At the DFT (PBEsol) level, CuZnAl4 in #141 shows a bulk modulus B of 88 GPa.
According to DFT-LDA, ScInN2 in Pmm2 has an electron effective mass m* of 0.36 m0.